Calculated properties

Calculations on AgCuMgSiTe4 (Pc, no. 7) with r²SCAN+rVV10 yield an effective electron mass mn* in the direction of lowest mass of 0.38 m0, a m*e along the heaviest axis of 0.89 m0, an energy separation to the next conduction band at the CBM of 0.31 eV, a minimum CB to CB+1 separation ΔE_min around the CBM of 0.05 eV, a splitting between the spin-up and spin-down conduction band minima of 0.00 eV and a hole effective mass in the lightest direction of 0.45 m0.
With r²SCAN+U, we obtain for HfV4O6 (Pnma, no. 62) an effective electron mass mn* in the direction of lowest mass of 2.57 m0, a m*e along the heaviest axis of 8.99 m0, an energy separation to the next conduction band at the CBM of 0.04 eV, a minimum CB to CB+1 separation ΔE_min around the CBM of 0.00 eV, a splitting between the spin-up and spin-down conduction band minima of 0.00 eV and a hole effective mass in the lightest direction of 3.74 m0.
Calculations on Ag31SbO16N16S8 (P1, no. 1) with r²SCAN yield an effective electron mass mn* in the direction of lowest mass of 0.78 m0, a m*e along the heaviest axis of 1.40 m0, an energy separation to the next conduction band at the CBM of 0.37 eV, a minimum CB to CB+1 separation ΔE_min around the CBM of 0.27 eV, a splitting between the spin-up and spin-down conduction band minima of 0.00 eV and a hole effective mass in the lightest direction of 3.00 m0.
Calculations on Ca6HgI12 (R-3, no. 148) with r²SCAN yield an effective electron mass mn* in the direction of lowest mass of 0.89 m0, a m*e along the heaviest axis of 0.91 m0, an energy separation to the next conduction band at the CBM of 0.40 eV, a minimum CB to CB+1 separation ΔE_min around the CBM of 0.16 eV, a splitting between the spin-up and spin-down conduction band minima of 0.00 eV and a hole effective mass in the lightest direction of 9.58 m0.
Calculations on scheelite-type YAsO4 (I41/a) with r²SCAN yield an effective electron mass mn* in the direction of lowest mass of 0.51 m0, a m*e along the heaviest axis of 0.58 m0, an energy separation to the next conduction band at the CBM of 1.44 eV, a minimum CB to CB+1 separation ΔE_min around the CBM of 1.31 eV, a splitting between the spin-up and spin-down conduction band minima of 0.00 eV and a hole effective mass in the lightest direction of 2.93 m0.
Calculations on Ca3MgCdO5 (Cm, no. 8) with r²SCAN yield an effective electron mass mn* in the direction of lowest mass of 0.37 m0, a m*e along the heaviest axis of 0.42 m0, an energy separation to the next conduction band at the CBM of 2.71 eV, a minimum CB to CB+1 separation ΔE_min around the CBM of 2.53 eV, a splitting between the spin-up and spin-down conduction band minima of 0.00 eV and a hole effective mass in the lightest direction of 0.80 m0.
With r²SCAN, we obtain for Ge3Sb2O9 (P63/m, no. 176) an effective electron mass mn* in the direction of lowest mass of 0.69 m0, a m*e along the heaviest axis of 1.76 m0, an energy separation to the next conduction band at the CBM of 0.93 eV, a minimum CB to CB+1 separation ΔE_min around the CBM of 0.49 eV, a splitting between the spin-up and spin-down conduction band minima of 0.00 eV and a hole effective mass in the lightest direction of 1.21 m0.
Calculations on Pb15Zr16O45(TeO3) (P1, no. 1) with a calculation of effective masses (r²SCAN on HSE06's structure, without spin-orbit coupling) yield an effective electron mass mn* in the direction of lowest mass of 0.40 m0, a m*e along the heaviest axis of 0.56 m0, an electron DOS mass of 0.45 m0, an energy separation to the next conduction band at the CBM of 0.11 eV, a minimum CB to CB+1 separation ΔE_min around the CBM of 0.10 eV and a splitting between the spin-up and spin-down conduction band minima of 0.00 eV.
Calculations on Ag2CuPO4 (P1, no. 1) with r²SCAN yield an effective electron mass mn* in the direction of lowest mass of 0.49 m0, a m*e along the heaviest axis of 2.06 m0, an energy separation to the next conduction band at the CBM of 3.94 eV, a minimum CB to CB+1 separation ΔE_min around the CBM of 3.56 eV, a splitting between the spin-up and spin-down conduction band minima of 0.00 eV and a hole effective mass in the lightest direction of 1.83 m0.
Calculations on Ca23HgSb8(BO3)8 (P3, no. 143) with r²SCAN yield an effective electron mass mn* in the direction of lowest mass of 0.21 m0, an energy separation to the next conduction band at the CBM of 1.44 eV, a minimum CB to CB+1 separation ΔE_min around the CBM of 1.37 eV, a splitting between the spin-up and spin-down conduction band minima of 0.00 eV, a hole effective mass in the lightest direction of 1.50 m0 and a highest hole effective mass in any crystal direction of 17.51 m0.
With a calculation of effective masses (r²SCAN on HSE06's structure, without spin-orbit coupling), we obtain for Ag4SnGe3P4H12I8Br4 (P1, no. 1) an effective electron mass mn* in the direction of lowest mass of 0.21 m0, a m*e along the heaviest axis of 1.49 m0, an electron DOS mass of 0.67 m0, an energy separation to the next conduction band at the CBM of 0.28 eV, a minimum CB to CB+1 separation ΔE_min around the CBM of 0.21 eV and a splitting between the spin-up and spin-down conduction band minima of 0.00 eV.
With r²SCAN, we obtain for KY2AuO4 (P-3m1) an effective electron mass mn* in the direction of lowest mass of 0.47 m0, a m*e along the heaviest axis of 1.36 m0, an energy separation to the next conduction band at the CBM of 0.99 eV, a minimum CB to CB+1 separation ΔE_min around the CBM of 0.62 eV, a splitting between the spin-up and spin-down conduction band minima of 0.00 eV and a hole effective mass in the lightest direction of 0.76 m0.